{"compound": "Pt(MeCp)Me3 adsorbed on amorphous InGaZnO4 with 6.9 OH per nm²", "system": "molecularly adsorbed at 0.86 per nm²", "method": "r2SCAN+rVV10", "remark": "not checked against measurements; one small patch, and a learned potential made the glass; the surface is metastable, as it has a lower form", "adsorption energy E_ads (negative = exothermic) [eV]": -0.94}
{"compound": "Os₂Al₃-type Ru₂Al₃(110) / 8 O atoms nm⁻² / Os₂Al₃-type Ru₂Al₃(110)", "system": "lower layer first, close-packed rows parallel", "method": "DFT (PBEsol)", "remark": "the same calculation in r2SCAN missed its lab check; an idealized interface; a lower structure may exist", "interface-stack work of separation, weakest plane [J m-2]": 2.71}
{"compound": "HfZrO₄ (hafnium zirconate)", "space_group": "Pc", "system": "Mn-on-Hf substitution, total spin moment of 3 μB in the 0 charge state and 4 μB in the -1 charge state", "method": "DFT (r2SCAN)", "remark": "the host also self-traps holes; such barriers missed their lab check, and real ones can be far lower", "height of the crossing point above the initial-state minimum in the configuration coordinate diagram, hole capture at q = -1 [eV]": 0.06, "hole capture barrier from Marcus theory (initial charge state -1) [eV]": 0.02}
{"compound": "Ga-Zn-O in the amorphous phase (Ga:Zn at. ratio 1:5)", "system": "O atom (neighbours Ga at 1.82 Å (which has 4 O), Zn at 1.95 Å (3 O), Zn at 1.99 Å (4 O); 2.47 Å from the defect) at an O vacancy (charge +1; the missing O was bonded to 1 Ga and 3 Zn; nearest metals Zn at 1.4 Å, Zn at 2.1 Å, Zn at 2.2 Å, Ga at 2.3 Å and Zn at 3.4 Å)", "method": "HSE06 on r2SCAN geometries", "remark": "a learned potential made the glass; this form is never the stable one in HSE06", "s contribution to the local spin moment in the PAW sphere [electrons]": 0.004, "α minus β p-electron population in the atom's PAW sphere [electrons]": 0.036}
{"compound": "Rh adatom on fcc Rh(100)", "system": "bulk-terminated surface", "method": "DFT (PBEsol)", "remark": "not checked against measurements", "E_form vs. bulk [eV]": 0.92}
{"compound": "dissociative electron capture by gaseous MoOCl₂ to give MoCl₂ + O⁻", "method": "ωB97M-V//ωB97X-D3(BJ)", "remark": "not checked against measurements; unsure, as CCSD(T) disagrees", "thermochemical threshold at 0 K [eV]": 5.05}
{"compound": "clean W(110) surface", "system": "C atom (bonded to H, N and C, and to W of the surface; one of 2 alike) of intact adsorbed imidazole, coverage 0.88 × 10¹⁴ cm⁻²", "method": "r2SCAN on r2SCAN+rVV10 geometries", "ground-state partial charge on C from Bader analysis [e]": 0.15, "Bader charge of C with the core hole (hole charge included) [e]": -0.84, "gain in QTAIM electron population of the adsorbate due to the core hole (exaggerates the charge transfer)": 0.85, "spread of the C 1s initial-state shifts across like atoms (highest minus lowest) [eV]": 0.31}
{"compound": "third transition state in the aqueous cleavage of the In-P bond of In(OH)2(H2O)-PH2 (a cluster model of InP) by acetic acid", "system": "3 further explicit waters, etchant at 1 mol/L, a path on which the metal first binds the new group; at this point: In-O breaks", "method": "ωB97M-V/SMD//B3LYP-D4", "In-P Wiberg bond order (bond to the leaving group)": 0.49, "IAO net charge q(In) of the central atom [e]": 1.45, "IAO-derived partial atomic charge on the P being displaced [e]": 0.22}
{"compound": "amorphous SiO2 with 4.1 OH per nm²", "system": "band of the O-H stretch of OH bonded to Si (2 modes per cell) at the reacting site before the step O-H* + SiPh(OMe)3 → O-SiPh(OMe)2* + MeOH, 1.5 nm² cell", "method": "DFT (PBEsol)", "remark": "not checked against measurements; one small patch, and a learned potential made the glass", "IR intensity per cell with the field normal to the surface [km/mol]": 67}
{"compound": "benzaldehyde adsorbed on Si(100)-(2×1), with one Cl on each dimer atom", "system": "molecularly adsorbed at 0.85 per nm²", "method": "rev-vdW-DF2//r2SCAN+rVV10", "remark": "not checked against measurements; at best metastable, as a reacted form is lower in r2SCAN+rVV10", "adsorption energy E_ads (negative = exothermic) [eV]": -0.36}
{"compound": "wurtzite ZnO", "space_group": "P63mc", "system": "Ce on Zn's site, with the pure elements as reservoirs", "method": "r2SCAN with HSE06 band edges", "remark": "not checked against measurements", "energy of defect formation with the Fermi level at the gap centre [eV]": -4.77, "preferred defect charge q with the electron chemical potential at mid-gap [e]": 2}
{"compound": "monoclinic ZrO₂(010) slab contacted on both sides by TiN(001)", "system": "N atom (bonded to 5 Ti at 2.06 to 2.15 Å; in the electrode's outer plane) in a stack", "method": "PBEsol ΔSCF on r2SCAN geometries", "remark": "atoms' shifts narrowly missed their lab check; one small model of the interface; the stack has a lower, rebuilt form; the stack's own moments are left out", "XPS binding energy of N 1s with respect to the Fermi level, calibrated to a single experimental line [eV]": 396.85, "E_B(N 1s) − mean E_B(N 1s, electrode interior) [eV]": -0.42, "initial-state shift ΔE_B of the N 1s level relative to its mean in the interior of the electrode [eV]": -0.34, "final-state (screening) contribution to the N 1s binding-energy shift, referenced to the electrode-interior average [eV]": -0.08}